{"compound": "amorphous Al2O3 surface bearing 7.2 OH groups per nm²", "system": "reaction O-H* + MoF6 → O-MoF5* + HF at a full inhibitor layer of ethanol (bound by EtOH + OH* → C2H5O* + H2O; 5.4 per nm²), lateral cell area 1.11 nm², under 10 Pa of gas", "method": "transition-state theory on rev-vdW-DF2//r2SCAN+rVV10", "remark": "not checked against measurements; from a constrained structure, not a true saddle; one patch of a glass that a learned potential made; the slab has a lower form; with estimated vibrations", "log10 of the rate constant of the reaction from the adsorbed state in s⁻¹ (400 °C)": 8.8}
{"compound": "amorphous SiO2 with 4.1 OH per nm²", "system": "reaction O-H* + WF6 → O-WF5* + HF at a full inhibitor layer of (dimethylamino)trimethylsilane (bound by SiMe3(NMe2) + H* → SiC3H9* + C2H7N; 2.8 per nm²), 1.45 nm² cell, gas at 10 Pa", "method": "transition-state theory on HSE06-D3(BJ)//r2SCAN+rVV10", "remark": "not checked against measurements; one patch of a glass that a learned potential made; the slab has a lower form; with estimated vibrations", "log10 of the rate constant of the reaction from the adsorbed state in s⁻¹ (400 °C)": -4.5}
{"compound": "Ru(0001) (clean surface)", "system": "reaction [C6H17N2Si]* + HfCl4 → Cl* + [C6H17N2Si]HfCl3* at a full inhibitor layer of bis(dimethylamino)dimethylsilane (bound by SiMe2(NMe2)2 → SiC6H17N2* + ½ H2; 1.9 per nm²), lateral cell area 1.57 nm², under 10 Pa of gas", "method": "transition-state theory on optB88-vdW//r2SCAN+rVV10", "remark": "not checked against measurements; from a constrained structure, not a true saddle; the constraint may raise the top; with estimated vibrations", "log10 of the rate constant of the reaction from the adsorbed state in s⁻¹ (250 °C)": 2.0}
{"compound": "non-crystalline Si3N4 with 4.3 surface NH2 and 4.3 surface NH per square nanometer", "system": "reaction RuO4 → RuO4* (in which the surface's Si-N bond parts) at a full inhibitor layer of methanesulfonic acid (bound by MeSO3H + NH2* → CH3SO3* + NH3; 3.4 per nm²), lateral cell area 1.16 nm², under 10 Pa of gas", "method": "transition-state theory on HSE06-D3(BJ)//r2SCAN+rVV10", "remark": "not checked against measurements; a structure isn't fully relaxed; from a constrained structure, not a true saddle; its edge-sharing tetrahedra may be unusually reactive; its electronic state is in doubt; one patch of a glass that a learned potential made; other bonds change too; the slab has a lower form; with estimated vibrations", "log10 of the rate constant of the reaction from the adsorbed state in s⁻¹ (250 °C)": -30.5}
{"compound": "W(110) (clean surface)", "system": "reaction Mo(NtBu)2(NMe2)2 → Mo(NtBu)(NMe2)2* + NtBu* (Mo(NtBu)2(NMe2)2 = bis(tert-butylimido)bis(dimethylamido)molybdenum), lateral cell area 1.48 nm², under 10 Pa of gas", "method": "transition-state theory on optB88-vdW//r2SCAN+rVV10", "remark": "r2SCAN+rVV10 missed its lab check on sticking probabilities; other bonds change too; the saddle covers only part of the step; with estimated vibrations", "log10 of the rate constant of the reaction from the adsorbed state in s⁻¹ (250 °C)": 11.1}
{"compound": "amorphous HfO2 with 6.7 OH per nm²", "system": "reaction O-H* + HfCp2Cl2 → O-Hf(C5H5)2Cl* + HCl (HfCp2Cl2 = dichlorobis(cyclopentadienyl)hafnium) at a full inhibitor layer of aniline (bound by aniline + OH* → C6H6N* + H2O; 4.2 per nm²), 1.19 nm² cell, gas at 10 Pa", "method": "transition-state theory on ωB97M-V//r2SCAN+rVV10", "remark": "not checked against measurements; from a constrained structure, not a true saddle; one patch of a glass that a learned potential made; with estimated vibrations", "log10 of the rate constant of the reaction from the adsorbed state in s⁻¹ (250 °C)": -26.9}
{"compound": "amorphous Ta2O5 surface bearing 4.7 OH groups per nm²", "system": "reaction O-H* + MoO2Cl2 → O-MoOCl2(OH)* at a full inhibitor layer of ethanol (bound by EtOH + OH* → C2H5O* + H2O; 4.7 per nm²), less one molecule per cell,, lateral cell area 1.27 nm², under 10 Pa of gas", "method": "transition-state theory on optB88-vdW//r2SCAN+rVV10", "remark": "not checked against measurements; one patch of a glass that a learned potential made; the slab has a lower form; with estimated vibrations", "log10 of the rate constant of the reaction from the adsorbed state in s⁻¹ (400 °C)": 8.5}
{"compound": "Cu(111) (clean surface)", "system": "reaction RuO4 → RuO3* + O* at a full inhibitor layer of benzenethiol (bound by PhSH → C6H5S* + ½ H2; 5.4 per nm²), lateral cell area 1.48 nm², under 10 Pa of gas", "method": "transition-state theory on rev-vdW-DF2//r2SCAN+rVV10", "remark": "not checked against measurements; from a constrained structure, not a true saddle; the adsorbed precursor is ionized, so this holds only at about one per cell; the top may be a constrained point on the way into the layer; with estimated vibrations", "log10 of the rate constant of the reaction from the adsorbed state in s⁻¹ (250 °C)": -25.7}